Computed values

Mn-for-Al substitution at the coincidence-site-lattice interface of θ-CuAl2(001) (Al-terminated) and α-quartz SiO2(0001) (O-terminated), substituting on the most compressed Al site, one solute atom per 1.08 nm², matched at 3:5 surface cells, rotated by 15°, SiO2 strained by 3.5% and -0.4%
functional: r2SCAN
remark: not checked against measurements; an idealized interface, with no sites tried inside the SiO2; the partner has distorted
ΔE_seg from a substitutional site in bulk CuAl2 (negative = attractive): -0.02 eV

W substituting for Al at the coincidence interface of Al-terminated θ-CuAl2(001) with Ta-terminated WC-type TaN(0001), substituting on the most open Al site, one solute atom per 1.08 nm², matched at 3:15 surface cells, rotated by 15°, TaN strained by 0.1% and -3.7%
functional: r2SCAN
remark: not checked against measurements; an idealized interface, with no sites tried inside the TaN
ΔE_seg from a substitutional site in bulk CuAl2 (negative = attractive): -0.40 eV

Pd-for-Cu substitution at the Σ5 (310)[001] STGB of θ-CuAl2, substituting for Cu on the boundary plane, one solute atom per 0.91 nm²
functional: r2SCAN
remark: not checked against measurements
ΔE_seg from a substitutional site in bulk CuAl2 (negative = attractive): -0.06 eV